Computed values

first transition state in the aqueous cleavage of the Ge-Cl bond of Ge(OH)3-Cl by H2O2 (keeping its O-O bond), 3 further explicit waters, etchant at 1 mol/L, associative path; at this point: Ge-O forms and H transfer; ωB97M-V/SMD//B3LYP-D4; Wiberg bond order between the central Ge and the leaving Cl 0.69; IAO-derived charge of the germanium center 1.59 e; intrinsic atomic orbital (IAO) charge of the departing chlorine -0.46 e; Ge-O Wiberg bond order (forming bond) 0.40